{"formula": "CdSb2", "sg": "I4122, no. 98", "xc": "PET-OMAD-S (machine-learned potential)", "modulus of rigidity (Hill average) [GPa]": 14.68, "E_VRH [GPa]": 38.47, "second-order elastic constant C11 [GPa]": 40.26, "second-order elastic constant C12 [GPa]": 27.59, "second-order elastic constant C13 [GPa]": 28.45, "second-order elastic constant C33 [GPa]": 60.88}
{"formula": "Ti3NiPd2Ge3", "sg": "Amm2, no. 38", "xc": "PET-OMat-S (machine-learned potential)", "modulus of rigidity (Hill average) [GPa]": 57.09, "E_VRH [GPa]": 151.9, "maximum zone-centre vibrational frequency of the computational cell [cm⁻¹]": 264.0, "formation energy referenced to the P-62m phases of TiPdGe and TiNiGe [meV per atom]": 0.040, "isotropic Poisson ratio (VRH)": 0.331, "longitudinal acoustic velocity (polycrystalline average) [km s⁻¹]": 5.423}
{"formula": "SrYNO", "sg": "P4/mmm", "xc": "SevenNet-0 (machine-learned potential)", "modulus of rigidity (Hill average) [GPa]": 68.58, "E_VRH [GPa]": 170.1, "second-order elastic constant C11 [GPa]": 230.8, "second-order elastic constant C12 [GPa]": 84.03, "second-order elastic constant C13 [GPa]": 55.62, "second-order elastic constant C33 [GPa]": 155.5}
{"formula": "K2NaTa3O9", "sg": "P-3m1, no. 164", "xc": "MACE-MPA-0 (machine-learned potential)", "modulus of rigidity (Hill average) [GPa]": 109.1, "E_VRH [GPa]": 271.9, "second-order elastic constant C11 [GPa]": 318.0, "second-order elastic constant C12 [GPa]": 98.39, "second-order elastic constant C13 [GPa]": 120.7, "second-order elastic constant C33 [GPa]": 294.6}